DFT results

At the DFT-HSE06 level, Ti$_2$GeO$_6$ (P4$_2$/mnm) shows a computed least direct gap of 2.98 eV.
At the DFT-HSE06 level, Ca$_5$Ga$_6$V$_4$O$_{24}$ (I4$_1$22) shows a computed least direct gap of 4.59 eV, a density of 4.27 g/cm³ and an energy above competing phases of 28 meV/atom.
At the DFT-HSE06 level, Ca$_3$TeSe$_2$ (P6$_3$/mmc) shows a computed least direct gap of 3.17 eV and a computed band gap with spin-orbit coupling of 2.00 eV.
At the DFT-HSE06 level, SrCaO2 (I41/amd) shows a computed least direct gap of 5.02 eV and a computed band gap with spin-orbit coupling of 4.99 eV.
At the DFT-HSE06 level, yttrium zirconate (Fd-3m) shows a computed least direct gap of 4.47 eV.
Experimentally, Ga0.5In0.5P (alloy, F-43m) has a band gap of 1.9 eV (298 K, direct, random alloy (disordered Ga/In)). At the DFT-r2SCAN level, InGaP2 (P-42c) (no spin) shows a computed least direct gap of 1.42 eV.
At the r2SCANh level, CaMgAuI$_5$ (C2/m) shows a computed least direct gap of 3.76 eV, a density of 4.66 g/cm³ and an energy above competing phases of 38 meV/atom.
According to DFT-HSE06, dysprosium orthoaluminate (Pnma) (remark: 4f levels left out) has a computed least direct gap of 7.46 eV.
At the r2SCAN+U level, manganese tungsten oxide (C2/m) shows a computed least direct gap of 3.37 eV.
At the DFT-HSE06 level, Ba$_2$Y$_2$O$_5$ (C2/m) shows a computed least direct gap of 4.52 eV.
According to DFT-HSE06, ThB2O5 (P21/c) has a computed least direct gap of 6.68 eV.
According to DFT-HSE06, In2SCl4 (P-1) has a computed least direct gap of 3.55 eV.
At the DFT-HSE06 level, hafnium titanate (C2/c) shows a computed least direct gap of 4.90 eV.
According to r2SCAN+U, Cu$_2$Ta$_4$O$_{11}$ (C2/c) has a computed least direct gap of 2.26 eV and a computed band gap with spin-orbit coupling of 1.96 eV.
At the DFT-HSE06 level, barium pyroarsenate (P-1) shows a computed least direct gap of 5.62 eV, a density of 4.75 g/cm³ and an energy above competing phases of -20 meV/atom.
At the DFT-HSE06 level, HgZn$_6$Ga$_2$S$_9$Cl$_2$ (Imm2) shows a computed least direct gap of 2.66 eV and a computed band gap with spin-orbit coupling of 2.65 eV.
According to DFT-HSE06, Sr2SmNbO6 (P21/c) (remark: 4f levels left out) has a computed least direct gap of 4.91 eV and a computed band gap with spin-orbit coupling of 4.79 eV.
At the DFT-HSE06 level, Cu$_2$Ga$_2$TeSe$_3$ (C2) shows a computed least direct gap of 1.30 eV and a computed band gap with spin-orbit coupling of 1.19 eV.
At the HSE06+D3 level, GeSi$_9$ (R3m) shows a computed least direct gap of 2.18 eV, a computed band gap with spin-orbit coupling of 0.99 eV, a density of 2.73 g/cm³ and an energy above competing phases of 6 meV/atom.
According to DFT-r2SCAN, bismuth orthoborate (P2$_1$3) has a computed least direct gap of 3.77 eV.
According to DFT-HSE06, Si$_{11}$C$_{13}$ (P6$_3$cm) has a computed least direct gap of 3.62 eV, a density of 3.26 g/cm³ and an energy above competing phases of 127 meV/atom.
At the DFT-HSE06 level, Rb3CoSe3 (Cmce) shows a computed least direct gap of 1.42 eV and a computed band gap with spin-orbit coupling of 1.40 eV.
According to DFT-HSE06, alpha-GeTe (R3m) has a computed least direct gap of 0.98 eV.
According to DFT-HSE06, MgZnSiO$_4$ (R-3) has a computed least direct gap of 5.44 eV.
According to DFT-HSE06, Li4MgO3 (Imm2) has a computed least direct gap of 6.06 eV, a density of 2.21 g/cm³ and an energy above competing phases of 63 meV/atom.
At the DFT-r2SCAN level, MgHfN2 (I41/amd) shows a computed least direct gap of 1.19 eV.
At the DFT-HSE06 level, SrCa(O$_2$)(OH)$_2$ (P2$_1$/m) shows a computed least direct gap of 4.84 eV and a computed band gap with spin-orbit coupling of 4.83 eV.
At the DFT-HSE06 level, Li$_2$MgF$_4$ (P4$_1$22) shows a computed least direct gap of 10.12 eV.
According to r2SCAN+rVV10, cadmium metaarsenate (P6$_3$/mcm) has a computed least direct gap of 3.16 eV.
At the DFT-HSE06 level, RbSrLa(PO$_4$)$_2$ (P6$_4$) shows a computed least direct gap of 6.30 eV.
When SiC (cubic, F-43m) is measured, the smallest direct gap is 6.0 eV (300 K). When SiC (phase not stated, 6-layer polytype) is measured, the density is 3.22 g/cm³ (ceramic, hot-pressed armor grade SiC-N, mixed 6H, 15R, 3C polytypes). At the DFT-HSE06 level, 9R-carborundum (R3m) shows a computed least direct gap of 4.45 eV and a density of 3.24 g/cm³.
At the DFT-HSE06 level, NaLi$_5$BeTe$_4$ (C2/c) shows a computed least direct gap of 3.02 eV.